First-principles data

At the r²SCAN+rVV10 level, MgCp2 adsorbed on bare Ta(110) (coverage 0.81 per nm², intact) (remark: partly dissociated, with a bond stretched by over 18%; at best metastable, as a reacted form is lower in r2SCAN+rVV10) shows a shortest bond from adsorbate Mg to surface Ta of 2.83 Å, a shortest bond from adsorbate C to surface Ta of 2.11 Å, a shortest bond from adsorbate H to surface Ta of 2.07 Å, a largest change in magnesium-carbon bond length on adsorption of 2.502 Å, a largest change in C-C bond length on adsorption of 0.139 Å and a largest change in carbon-hydrogen bond length on adsorption of 0.067 Å.